1. NaLiMg2F6 (space group Amm2), at 10 GPa: DFT (PBEsol) hole mass (harmonic mean over directions) 2.210 m_e
2. MoSSe, isolated sheet: DFT (PBE) hole mass (harmonic mean over directions) 0.617 m_e
3. LiInO2 (space group R-3m): DFT (PBEsol) (remark: doubtful) hole mass (harmonic mean over directions) 1.207 m_e
4. cubic CsSnBr3 (space group Pm-3m), uniaxially strained by -1% along [110]: GLLB-SC hole mass (harmonic mean over directions) 0.104 m_e